single Ge adatom on the Ru(0001) surface; PBEsol (remark: the same calculation in r2SCAN+rVV10 missed its lab check on barriers); adatom migration barrier for hopping in the most favorable direction: 0.226 eV
isolated Ru(ads) on biaxially strained Co(0001) (ε = −3%, compressive); RPBE (remark: not checked against measurements); adatom migration barrier for hopping in the most favorable direction: 0.099 eV
single Cu self-adatom on Cu(110) under 1.5% biaxial compression; r²SCAN+rVV10 (remark: not checked against measurements); adatom migration barrier for hopping in the most favorable direction: 0.329 eV; adatom migration barrier for hopping in the second most favourable direction: 1.303 eV; exchange diffusion barrier with a surface atom: 0.331 eV
single Cu adatom on Ta(110) with Au in a quarter of its top layer; PBEsol (remark: not checked against measurements; the added element's arrangement is assumed); adatom migration barrier for hopping in the most favorable direction: 0.511 eV; exchange diffusion barrier with a surface atom: 1.015 eV
single Ru adatom on the W(110) surface; r²SCAN+rVV10 (remark: this method missed its lab check on barriers); adatom migration barrier for hopping in the most favorable direction: 0.876 eV
single Mn adatom on the Ir(111) surface; r²SCAN+rVV10 (remark: this method missed its lab check on barriers); adatom migration barrier for hopping in the most favorable direction: 0.180 eV
a single Mo adatom on Mo(110) with Zn in a quarter of its top layer; PBEsol (remark: not checked against measurements; the added element's arrangement is assumed); adatom migration barrier for hopping in the most favorable direction: 1.439 eV; exchange diffusion barrier with a surface atom: 1.078 eV
single Mo adatom on the Au(111) surface; PBEsol (remark: the same calculation in r2SCAN+rVV10 missed its lab check on barriers); adatom migration barrier for hopping in the most favorable direction: 0.065 eV; exchange diffusion barrier with a surface atom: 0.609 eV
single Rh adatom on a (1×1) Ir bilayer on Rh(111); RPBE (remark: not checked against measurements; the added element's arrangement is assumed); adatom migration barrier for hopping in the most favorable direction: 0.205 eV
a single Si adatom on θ-TaN(0001), with a full layer of NH in the places of the next N; r²SCAN+rVV10 (remark: this method missed its lab check on barriers; the program warned about an electronic state; the slab's magnetism may be an artefact; an idealized termination); adatom migration barrier for hopping in the most favorable direction: 0.744 eV